Calculated properties

Formula  Space group  System  Method  Remark  Result
NbRu3Ni2Al4  Amm2  (010) surface, 4.2 Å film  DFT-r2SCAN  -  surface energy γ 2.3 J/m²
tetragonal ordered Ti0.75Zr0.25O2  No. 121  -  DFT-r2SCAN  -  atomic volume 10 Å³/atom
Cs2Rb2HgBi2  R-3m  (11-20) surface, 15.9 Å film  DFT (LDA)  -  IP 2.9 eV
Ca3Mg4Y2  -  thin film exposing the (0001) face, about 10 Å thick (on the ordered crystal's own axes), with Ba for the outermost Ca  DFT-r2SCAN  -  electron work function 1.8 eV
NpSeO5  -  scandium at the neptunium position in a sheet, 1 in 4  DFT-HSE06  -  electron affinity 6.1 eV
(100) tetragonal Pt4In surface  No. 87  9.4 Å film  DFT-r2SCAN  -  surface energy γ 1.6 J/m²
monoclinic HfTaSe2Te2  No. 8  2D form, 2 layers  HSE03  -  computed energy gap 0.0 eV
tetragonal ScNi2Au  No. 123  neutral scandium-on-gold antisite, 32-atom cell  DFT-PBEsol  -  density of states within about 0.4 eV of the Fermi energy 0.352 states/eV per atom
K2YScTe4  P2/m  neutral K vacancy (site 2 of 2), 32-atom cell  TM  -  computed widest DOS gap near the Fermi level E_F 1.152 eV; computed E_LUMO − E_HOMO 0.000 eV
ScInSe2  R3m  (11-20) surface, 7.6 Å film  DFT-HSE06  -  computed E_g (direct) 1.487 eV
post-perovskite CaRhO3  -  -  r²SCAN-L  -  density of states within about 0.4 eV of the Fermi energy 0.367 states/eV per atom; spin polarization P close to the Fermi level -49.94 %; highest spin magnetic moment among all atomic sites 0.558 μB
(010) monoclinic HgSn3SbAs surface  No. 11  8.2 Å film  DFT-r2SCAN  -  density of states within about 0.2 eV of the Fermi energy 0.316 states/eV per atom
Ga4Se3S  C2/m  P substituting for S, 1 in 4  TM  doubtful: the moment doesn't fit the electron count, so bands are partly filled on this k-mesh  total spin moment per cell 0.562 μB; highest spin magnetic moment among all atomic sites 0.094 μB
(010) monoclinic BiIn3S6 surface  No. 11  3.9 Å film  DFT-HSE06  -  computed E_g (direct) 2.876 eV
(110) monoclinic Co2Ni3Al2 surface  No. 12  9.8 Å film  DFT-PBEsol  -  surface energy γ 2.6 J/m²
orthorhombic NaCaVO4  No. 63  titanium at the vanadium position, 1 in 4  DFT-PBEsol  -  total spin moment per cell 1 μB; highest spin magnetic moment among all atomic sites 0.260 μB
monoclinic YGaO3  No. 15  -  DSH  -  computed widest DOS gap near the Fermi level E_F 6.601 eV; computed E_LUMO − E_HOMO 6.601 eV
monoclinic PdSnSe3  No. 11  2D form, 2 layers  r²SCAN+D3(BJ)-ATM  doubtful: the k-mesh, or the interpolation on it, may be too coarse  density of states within about 0.2 eV of the Fermi energy 0.375 states/eV per atom
NbW2MoS8  Imm2  Ga substituting for W, 1 in 4  r²SCAN+D3(BJ)  -  ΔE_sub 4.4 eV
tetragonal Li2ZnCdAs2  No. 115  -  DFT-PBEsol  -  C44 41.64 GPa; Poisson's ratio (Voigt–Reuss–Hill average) 0.228; longitudinal sound speed in the polycrystalline material 4.567 km s⁻¹; transverse sound velocity v_t of the polycrystalline aggregate 2.712 km s⁻¹; Debye temperature from elastic constants 337.7 K
orthorhombic SrHfO3  No. 63  iridium at the strontium position (4-fold site), 1 in 8  DFT (LDA)  -  total spin moment per cell 2.998 μB; highest spin magnetic moment among all atomic sites 2.171 μB
tetragonal CuZnCr4S8  No. 119  neutral copper-on-chromium antisite, 28-atom cell  DFT-PBEsol  -  density of states within about 0.4 eV of the Fermi energy 0.418 states/eV per atom; spin polarization P close to the Fermi level 65.58 %; total spin moment per cell 17.08 μB; highest spin magnetic moment among all atomic sites 2.598 μB
(110) tetragonal V5Sb4 surface  No. 87  13.8 Å film  DFT-r2SCAN  -  surface energy γ 0.6 J/m²
ScInS3  -  2D form  DFT-PBEsol  -  IP 6.4 eV
(11-20) rhombohedral KTlO2 surface  No. 166  6.9 Å film  DFT (LDA)  doubtful: it includes the strain energy of another functional's geometry  surface energy γ 0.8 J/m²
Rb2BaSn2Se4  C2/m  (010) surface, 8.5 Å film  DFT-HSE06  -  computed energy gap 1.9 eV
(11-20) rhombohedral BaAu3Si surface  No. 160  13.5 Å film  HSE03  doubtful: the cells may differ in a second way, such as a distortion that only some of them made, so their differences needn't come from the stated change  electron work function 3.7 eV
Ba6IrO2  C2/m  -  DFT-r2SCAN  -  density of states within about 0.4 eV of the Fermi energy 0.657 states/eV per atom
rhombohedral HfTi3C3N  No. 160  -  DFT-r2SCAN  -  cell length a 3.113 Å; unit-cell parameter c 30.28 Å
rhombohedral NaLa2TaO6  No. 146  fluorine at the oxygen position (site 1 of 2), 1 in 24  HISS  -  computed widest DOS gap near the Fermi level E_F 4.590 eV; computed E_LUMO − E_HOMO 2.055 eV; total spin moment per cell 1 μB; highest spin magnetic moment among all atomic sites 0.378 μB
orthorhombic In3Ga5P5As3  No. 25  neutral arsenic-on-indium antisite (next to 4 P), 32-atom cell  DD-r²SCANH  -  computed widest DOS gap near the Fermi level E_F 0.757 eV; computed E_LUMO − E_HOMO 0.757 eV
(010) orthorhombic NaCdAs surface  No. 62  8.9 Å film  DFT-PBEsol  -  surface energy γ 0.5 J/m²